Computed values

## Ba2ZrTiO6 [Pmm2, #25], input geometry: Pmm2, No. 25
DFT-HSE06 results
calculated direct band gap: 4.247 eV

## Mo4Fe2B [Fd-3m, #227]
DFT-PBE results
V/N: 13 A^3/atom

## TiSnSi2O8 [C2, #5]
MACE-MPA-0+D3(BJ) (machine-learned potential) results
Voigt–Reuss–Hill shear modulus: 7.88 GPa
Young's modulus E in the Hill approximation: 20.83 GPa
Hill-averaged Poisson ratio: 0.321
polycrystalline P-wave velocity: 3.322 km/s
transverse elastic wave velocity in the polycrystal: 1.704 km/s
Debye temperature (elastic): 217.3 K

## Bi3SbTe6 [R3m, #160], -1.6% biaxial strain parallel to (0001)
PBE+D3(BJ) results
calculated energy gap: 0.2 eV

## L10 NiZn, uniaxially strained by -0.5% along [110]
DFT-r2SCAN results
density of states N(E) averaged over approximately EF ± 0.2 eV: 0.290 states/eV per atom

## MnFePtNi5 [Immm]
DFT-PBEsol results
density of states N(E) averaged over approximately EF ± 0.4 eV: 0.851 states/eV per atom
spin polarization near the Fermi level: -18.19 %
max. atomic spin moment ms: 3.286 Bohr magnetons
configurational energy (Amm2 ordering taken as zero): 0.300 meV per atom

## CdHg4S5 [I-4m2]
DFT-r2SCAN results
lowest optical phonon frequency at Γ (imaginary shown as negative): 19.40 cm⁻¹

## W4MoN5 [P-6m2]
optB88-vdW results
density of states N(E) averaged over approximately EF ± 0.2 eV: 0.544 states/eV per atom

## rock salt CaS [Fm-3m, #225]
DFT-PBEsol results
calculated density: 2.672 g cm⁻³
mean nearest-neighbor separation: 2.819 angstrom
lattice parameter along the a axis: 5.639 angstrom
average distance from the Ca site to its 6 nearest neighbors: 2.819 angstrom
experiment: density = 2.58 g/cm³ (oldhamite, cubic), a = 5.69 Å (cubic)

## GeSi5C6 [P31m]
DFT-PBEsol results
lowest optical phonon frequency at Γ (imaginary shown as negative): 219.2 cm⁻¹

## Co4HfNbSi4 [Cmmm, #65], +2.4% biaxial strain parallel to (010)
DFT-PBEsol results
density of states N(E) averaged over approximately EF ± 0.2 eV: 0.631 states/eV per atom

## Tl2ZnSnS4 [C2/m]
DFT-PBE results
average distance from the Sn site to its 6 nearest neighbors: 2.603 angstrom

## Fe4Co3Ni [P4/mmm, #123]
EAM (force field) results
V/N: 11 A^3/atom

## Sc3GaN4 [R-3m, #166]
DFT-PBEsol results
V/N: 11 A^3/atom

## Pd2TeSeS2 [Pc, #7], uniaxially strained by +3.6% along [001]
DFT-PBEsol results
remark: doubtful: it relaxed to a cell whose proportions differ from the given one's by over 8%
calculated energy gap: 0.0 eV

## TiCoCu2 [P4mm]
DFT-PBEsol results
formation enthalpy: -0.1 eV/atom